FeCoPtNi in Pmmm, #47 by EAM (force field) => lowest zone-centre optic mode frequency (negative when imaginary) 146.8 cm^-1
BaLaNiRuO6 in I-4, #82 by PBEsol (remark: doubtful: a missing or small moment may come from starting with too little spin, or none) => volume per atom 12 Å³/atom
FeNi5 in Cmmm, +4.5% uniaxial strain along [001] by PBEsol+DMFT => largest long-lived d-shell local moment in the paramagnetic state 2.526 μ_B, maximum short-time (τ = 0) d-shell moment 2.752 μ_B
Sr4Ni3P in Pmm2, #25 by PBEsol => bulk modulus K 37 GPa
YAlO2S in P4mm, #99, (001) biaxial strain, ε_∥ = -3.6%, ε_⊥ = 0 by LAK => E_onset (α = 10 μm⁻¹) 5.109 eV, reflectance R at λ = 589 nm 12.97 %, RI at 589 nm 2.126, imaginary part of the refractive index at 589 nm 0.000, RI at 193 nm 2.736, imaginary part of the refractive index at 193 nm 0.666
C4H4GaI3N2 in P-1, #2, (001) biaxial strain, ε_∥ = +1.6%, ε_⊥ = 0 by r²SCAN+D3(BJ) => ΔE vs. the undeformed cell 0.595 meV/atom, mean in-plane normal stress in the tension-positive convention 0.287 GPa
Cs2ZrClBr5 in I4mm, #107 by r2SCAN => volume per atom 36 Å³/atom
Pd2Cu13 in P-1, #2, (001) biaxial strain, ε_∥ = +3%, ε_⊥ = 0 by PBEsol => calculated band-gap energy 0.0 eV
Ba6Ni5O15 in R32, #155 by PBEsol => largest on-site spin moment 1.482 μ_B
Sr2Pd3ZnGe4 in P-4m2 by r²SCAN+SOC => density of states within about 0.2 eV of the Fermi energy 0.421 states/eV per atom
Ba2VO4 in I4/mmm, #139 by PBEsol => lowest zone-centre optic mode frequency (negative when imaginary) 101.0 cm^-1
ZrCo2In in Fm-3m by r2SCAN => net spin moment 0.3 μ_B/atom
CaSn2Bi2 in R-3m, #166, (10-10) biaxial strain, ε = -2% by r2SCAN => out-of-plane strain normal to (10-10) 1.375 %
NaAlTiSe4 in I-4, #82 by PBEsol (remark: without LO-TO splitting) => highest-frequency Γ mode without LO–TO splitting 357 cm^-1
UAsS in I4/mmm, #139 by SevenNet-l3i5 (machine-learned potential) => bulk modulus K 80 GPa; vs expt.: UAsS (P4/nmm): bulk modulus = 105 GPa
K3Na2AuO2Te in P-4m2, #115, (001) biaxial strain, ε = +1% by LDA => volume per atom 25 Å³/atom
Lu6TeO12 in R-3, #148 by MS2 => electron band mass 0.58 m₀
Pb2AgCuS2F2 in P-4m2, #115 by PBEsol => imaginary part of the refractive index at 193 nm 2.001
HfTaV2C4 in C2/m, #12 by OFR2 => density of states within about 0.2 eV of the Fermi energy 0.446 states/eV per atom
TaNbMo2 in Pmmm, #47, (010) biaxial strain, ε = -2% by HSE06 => density of states within about 0.2 eV of the Fermi energy 0.590 states/eV per atom, average Fermi velocity 7.336 10⁵ m/s, ΔE vs. the undeformed cell 12.15 meV/atom, mean in-plane normal stress in the tension-positive convention -6.499 GPa
Fe2Ru5Si in Pbam, #55 by MACE-MPA-0 (machine-learned potential) (remark: not the ground state) => lowest zone-centre optic mode frequency (negative when imaginary) 39.99 cm^-1
TeAs2 in P-3m1, at 1 GPa by PET-MAD-S 1.6+D3(BJ) (machine-learned potential) => volume per atom 25 Å³/atom
PtNi3SiGe in P-6m2 by vdW-DF-C09 => density of states within about 0.2 eV of the Fermi energy 0.601 states/eV per atom
HfPd2In in P4/mmm, #123, +0.75% axial strain in the [100] direction by LDA (VWN) => density of states within about 0.2 eV of the Fermi energy 0.520 states/eV per atom, average Fermi velocity 4.060 10⁵ m/s